Calculated properties

orthorhombic Br1 I1 Pb1 (Pnma, No. 62) by r2SCAN+rVV10 => ρ_calc 6.81 g/cm³, energy relative to the most stable decomposition products -2 meV per atom, cohesive energy (E_coh) 2.91 eV per atom
rhombohedral P3 Re4 Si1 (R3, No. 146) by the learned potential PET-MAD, at its own relaxed structure and not DFT's => MLFF-relaxed volume 14.14 Å^3/atom, formation energy (MLIP relaxation, no DFT) -0.295 eV per atom, energy relative to competing phases after MLIP-only relaxation 86 meV per atom
thiospinel Co2MnS4 by DFT (r2SCAN) => ρ_calc 4.46 g/cm³, energy relative to the most stable decomposition products 11 meV per atom, cohesive energy (E_coh) 4.18 eV per atom
triclinic H3 Ni1 O3 (P1, No. 1) by r2SCAN+U+rVV10 => largest local moment 1.62 μB, saturation magnetisation μ_0M_s 0.25 T, energy gain of the FM state over the most stable alternative spin configuration 16 meV per magnetic atom
tetragonal Ge1 Li4 Pb1 Pd2 (I-42d, No. 122) by DFT (r2SCAN) => mean atomic volume 15 Å^3/atom
rhombohedral I8 Mn3 Na2 (R-3m, No. 166) by r2SCAN+U+rVV10 => ρ_calc 4.43 g/cm³, energy relative to the most stable decomposition products 40 meV per atom
rhombohedral Be3 F1 N1 O1 (R3m, No. 160) by r2SCAN+rVV10 => mean atomic volume 7 Å^3/atom
hexagonal Al6 Mg1 P6 Te1 (P6_3, No. 173) by DD-RSH-CAM with spin-orbit coupling => calculated VBM–CBM gap 2.9 eV